DFT results

1. Pt (Fm-3m), (110) surface, 5.6 Å film: r2SCAN (remark: doubtful: it includes the strain energy of another functional's geometry) surface energy 2.10 J/m² [experiment: Pt (Fm-3m): mean surface energy 2.28 J/m² (at the melting point)]
2. Fe₂Si (001) surface (I4/mmm), 13.2 Å film: PBEsol surface energy 3.16 J/m²
3. CdSn₂O₃ (Cm): PBE volume 18.7 Å³ per atom
4. SrPtZnGa (112̄0) surface (R3m), 4.4 Å film: r2SCAN+SOC (remark: doubtful) density of states within about 0.2 eV of the Fermi level 0.639 states/eV per atom
5. AlIn₂GaP₄ (Pm): GFN1-xTB (tight binding) bulk modulus 72 GPa
6. Pt3Ni5Si4 (P3m1): PW91 density of states within about 0.4 eV of the Fermi level 0.419 states/eV per atom
7. SnPtSe₃S, isolated sheet: PET-OMAD-S (machine-learned potential) formation energy -0.39 eV per atom
8. TiReSi (P31m), molybdenum replacing rhenium, 1 in 9: r2SCAN density of states within about 0.4 eV of the Fermi level 0.318 states/eV per atom
9. TiS, (101̄0)-oriented film, about 8 Å thick: r2SCAN work function 3.87 eV
10. Li₃In (110) surface (Fm3̄m), 9.4 Å film: PBEsol (remark: doubtful) density of states within about 0.2 eV of the Fermi level 0.437 states/eV per atom
11. HfNbO4 (I41/a), (001) surface, 10.4 Å film: PBE density of states within about 0.2 eV of the Fermi level 0.582 states/eV per atom
12. HfTiGe₂ (Amm2): vdW-DF2 (remark: doubtful: it includes the strain energy of another functional's geometry) formation energy -0.14 eV per atom
13. alpha-MoSi₂ (110) surface, 6.8 Å film: PBEsol mean distance to the nearest neighbour 2.551 Å, distance between the film's outermost nuclei 4.487 Å, shortest distance between two atoms 2.513 Å
14. Mg₂InAl₃O₈ (Cm), neutral oxygen vacancy defect (site 7 of 8), 56-atom cell: PBE+D3(BJ) calculated widest gap near the Fermi level 1.825 eV, calculated gap between filled and empty levels 1.825 eV
15. BN (Fmm2), sheet, 3 layers: rev-vdW-DF2 mean distance to the nearest neighbour 1.449 Å, height between the outermost atoms 6.617 Å, mean spacing of the layers 3.308 Å
16. spinel Mg₂GeO₄, neutral oxygen vacancy defect, 28-atom cell: PBEsol calculated widest gap near the Fermi level 2.091 eV, calculated gap between filled and empty levels 2.091 eV [experiment: Mg2GeO4 (spinel, Fd-3m): optical gap 5.1 eV (film, spectroscopic ellipsometry)]